Simulation summary

r²SCAN gives Se in place of Ge or Si at the interface of CoSi2(001) on Si0.5Ge0.5(001) (0.81×10¹⁴ per cm²) (remark: the contact is strongly strained; an idealized interface; this method failed its lab check) a segregation energy (from the interior of Si0.5Ge0.5) of -1.38 eV and a segregation energy (from the interior of CoSi2) of -0.92 eV. r²SCAN predicts that Al in place of Si at the interface of Er3Si5(0001) on Si(111) (1.3×10¹⁴ per cm²) (remark: the reference site may not be converged; an idealized interface; this method failed its lab check) has a segregation energy (from the interior of Si) of -0.94 eV, a segregation energy (from the interior of Er3Si5) of 0.05 eV and a partition energy (inside Er3Si5 less inside Si) of -0.99 eV. r²SCAN predicts that GaAs on Ge(001) with N incorporated on Ge sites at the interface (0.78×10¹⁴ atoms/cm²) has a segregation energy (from the interior of Ge) of -0.49 eV. r²SCAN predicts that Bi substituting for Si at the NiSi(100)/Si(111) interface (1.3×10¹⁴ atoms/cm²) (remark: the contact is strongly strained; the reference site may not be converged; an idealized interface; this method failed its lab check) has a segregation energy (from the interior of Si) of -0.76 eV, a segregation energy (from the interior of NiSi) of -1.52 eV and a partition energy (inside NiSi less inside Si) of 0.76 eV. HSE gives the N-for-Ge or N-for-Si substitution at the heterointerface of SiO2 on (001)-oriented Si0.75Ge0.25 (1.66×10¹⁴ atoms/cm²) (remark: another sort of site lies lower; a lone dopant may differ; an idealized interface; this method failed its lab check) a segregation energy (from the interior of Si0.75Ge0.25) of -1.34 eV and a potential step from the dopant (rise of SiO2's bands against Si0.75Ge0.25's) of -0.10 eV. HSE predicts that interstitial hydrogen segregated at the NiGe(010)/Ge(001) interface (1.55×10¹⁴ atoms/cm²) (remark: another sort of site lies lower; an idealized interface; the same calculation in r2SCAN failed its lab check) has a segregation energy (from the interior of Ge) of -1.39 eV, a segregation energy (from the interior of NiGe) of -0.46 eV and a partition energy (inside NiGe less inside Ge) of -0.94 eV. r²SCAN gives the Cd-for-Al or Cd-for-Ga substitution at the heterointerface of Al0.25Ga0.75As on (001)-oriented GaAs (1.56×10¹⁴ atoms/cm²) a segregation energy (from the interior of GaAs) of 0.01 eV, a segregation energy (from the interior of Al0.25Ga0.75As) of -0.02 eV and a partition energy (inside Al0.25Ga0.75As less inside GaAs) of 0.02 eV. HSE predicts that Mg in place of Ga at the interface of Ag(110) on GaAs(110) (2.2×10¹⁴ per cm²) (remark: the reference site may not be converged; an idealized interface; the same calculation in r2SCAN failed its lab check on Si and Ge) has a segregation energy (from the interior of GaAs) of -0.91 eV. r²SCAN predicts that interstitial hydrogen segregated at the PtSi(110)/Si(111) interface (1.3×10¹⁴ atoms/cm²) (remark: another sort of site lies lower; a lone dopant may differ; an idealized interface; this method failed its lab check) has a segregation energy (from the interior of Si) of -1.41 eV, a segregation energy (from the interior of PtSi) of -1.15 eV, a partition energy (inside PtSi less inside Si) of -0.26 eV and a shift of the electron barrier (doped less clean) of 0.12 eV. r²SCAN predicts that interfacial germanium impurity on silicon lattice sites, epitaxial CoSi2(111) on Si(111), type A (1.95×10¹⁴ atoms/cm²) (remark: the contact is strongly strained; an idealized interface; this method failed its lab check) has a segregation energy (from the interior of Si) of -0.01 eV, a segregation energy (from the interior of CoSi2) of -0.65 eV and a partition energy (inside CoSi2 less inside Si) of 0.64 eV. r²SCAN predicts that interstitial F at the In0.5Al0.5As/In0.5Ga0.5As(001) interface (1.44×10¹⁴ atoms/cm²) has a segregation energy (from the interior of In0.5Ga0.5As) of -0.68 eV, a segregation energy (from the interior of In0.5Al0.5As) of -0.06 eV and a partition energy (inside In0.5Al0.5As less inside In0.5Ga0.5As) of -0.62 eV. r²SCAN predicts that Co in place of Ti at the interface of C49-TiSi2(010) on Si(001) (1.69×10¹⁴ per cm²) (remark: another sort of site lies lower; the contact is strongly strained; a lone dopant may differ; an idealized interface; this method failed its lab check) has a segregation energy (from the interior of C49-TiSi2) of -1.70 eV. r²SCAN predicts that Pt in place of Sc at the interface of ScSi(010) on Si(001) (0.42×10¹⁴ per cm²) (remark: another sort of site lies lower; an idealized interface; this method failed its lab check) has a segregation energy (from the interior of ScSi) of -0.78 eV. r²SCAN gives Se_Ge or Se_Si at the Si0.5Ge0.5/Si(110) interface (0.6×10¹⁴ atoms/cm²) (remark: the alloy is an ordered stand-in) a segregation energy (from the interior of Si) of -0.04 eV and a segregation energy (from the interior of Si0.5Ge0.5) of 0.01 eV. r²SCAN gives Pt dopant on the interfacial Ni site of the NiGe(010)/Ge(001) contact (0.78×10¹⁴ atoms/cm²) (remark: an idealized interface; this method failed its lab check) a segregation energy (from the interior of NiGe) of -0.32 eV. HSE predicts that C54-TiSi2(111)//Si(001) interface, P on Si site (1.12×10¹⁴ atoms/cm²) (remark: the reference site may not be converged; an idealized interface; the same calculation in r2SCAN failed its lab check) has a segregation energy (from the interior of Si) of -1.18 eV, a segregation energy (from the interior of C54-TiSi2) of -0.28 eV and a partition energy (inside C54-TiSi2 less inside Si) of -0.90 eV. r²SCAN gives F as an interstitial at the interface of TiC(111) on 4H-SiC(000-1) (3.05×10¹⁴ per cm²) (remark: the reference site may not be converged; a lone dopant may differ; an idealized interface; this method failed its lab check on Si and Ge) a segregation energy (from the interior of 4H-SiC) of -1.76 eV, a segregation energy (from the interior of TiC) of -0.14 eV and a partition energy (inside TiC less inside 4H-SiC) of -1.62 eV. r²SCAN predicts that interstitial iron at an abrupt SiO2/Si(001) interface (1.69×10¹⁴ atoms/cm²) (remark: an idealized interface; this method failed its lab check) has a segregation energy (from the interior of Si) of 0.18 eV and a potential step from the dopant (rise of SiO2's bands against Si's) of -0.07 eV. HSE predicts that Se in place of Ge or Si at the interface of Ge on Si0.25Ge0.75(001) (1.59×10¹⁴ per cm²) (remark: the alloy is an ordered stand-in) has a segregation energy (from the interior of Si0.25Ge0.75) of -0.07 eV, a segregation energy (from the interior of Ge) of -0.11 eV and a partition energy (inside Ge less inside Si0.25Ge0.75) of 0.04 eV. HSE gives the Si0.5Ge0.5/Ge(001) heterojunction with an interfacial Ge or Si atom replaced by Tl (1.55×10¹⁴ atoms/cm²) (remark: the alloy is an ordered stand-in) a segregation energy (from the interior of Ge) of 0.01 eV, a segregation energy (from the interior of Si0.5Ge0.5) of -0.21 eV and a partition energy (inside Si0.5Ge0.5 less inside Ge) of 0.22 eV. HSE predicts that B in place of Si at the interface of C54-TiSi2(111) on Si(001) (1.12×10¹⁴ per cm²) (remark: another sort of site lies lower; the reference site may not be converged; a lone dopant may differ; an idealized interface; the same calculation in r2SCAN failed its lab check) has a segregation energy (from the interior of Si) of -1.42 eV, a segregation energy (from the interior of C54-TiSi2) of -1.99 eV and a partition energy (inside C54-TiSi2 less inside Si) of 0.58 eV. HSE gives NiAl(001) film on GaAs(001) substrate, Ge on the Ga site at the interface (1.56×10¹⁴ atoms/cm²) (remark: the reference site may not be converged; an idealized interface; the same calculation in r2SCAN failed its lab check on Si and Ge) a segregation energy (from the interior of GaAs) of -0.78 eV. HSE gives B substituting for Si at the NiSi(010)/Si(001) interface (1.69×10¹⁴ atoms/cm²) (remark: an idealized interface; the same calculation in r2SCAN failed its lab check) a segregation energy (from the interior of Si) of -1.28 eV, a segregation energy (from the interior of NiSi) of -1.48 eV, a partition energy (inside NiSi less inside Si) of 0.20 eV and a shift of the electron barrier (doped less clean) of 0.12 eV. r²SCAN gives phosphorus occupying the arsenic site at the boundary between the AlAs layer and the underlying GaAs(001) (1.56×10¹⁴ atoms/cm²) a segregation energy (from the interior of GaAs) of -0.11 eV, a segregation energy (from the interior of AlAs) of 0.00 eV, a partition energy (inside AlAs less inside GaAs) of -0.11 eV and a shift of the band offsets (AlAs less GaAs) of 0.00 eV.